Calculated properties

According to PBEsol, the (1 0 0) surface of Hg₂ZnSeTe₂ (space group Imm2, orthorhombic) (film 6.6 angstroms in thickness) has an EA of 4.23 eV.
At the r2SCAN+D3(BJ)-ATM level, the (100) surface of SrCl2 (space group Pnnm) (13.2 Å film) shows an EA of 2.01 eV.